Crystal, System, Method, Remark, F Bader charge (ground state) [e], "Bader charge on core-ionised F, counting the hole's positive charge [e]", "ΔN_Bader of the adsorbate (core-hole state minus ground state, overestimates charge transfer)", Spread of the F 1s initial-state shifts across like atoms (highest minus lowest) [eV]
"dried amorphous SiO₂ surface with strained, exposed Si and a free OH density of 1.4 nm⁻²", "F atom (bonded to B; one of 3 alike) of intact adsorbed BF3, surface coverage 0.69 nm⁻²", r2SCAN on r2SCAN+rVV10 geometries, "one small patch, and a learned potential made the glass; the surface is metastable, as it has a lower form; at best metastable, as a reacted form is lower", -0.84, -0.01, 0.11, 0.20